Calculated properties

* Mo2Sb3 (space group R-3c, No. 167): PBEsol volume 22 Å³/atom
* Ag9Pt (space group Pmmm, No. 47): HSE06 volume 17 Å³/atom
* LiFeBr2I2 (space group C2), -1.5% biaxial strain in the (001) plane: SevenNet-0 (machine-learned potential) volume 37 Å³/atom
* Fe3Mn2PdNi6 (space group Pmm2, No. 25): HSE06 (remark: doubtful: the cell isn't fully relaxed) volume 13 Å³/atom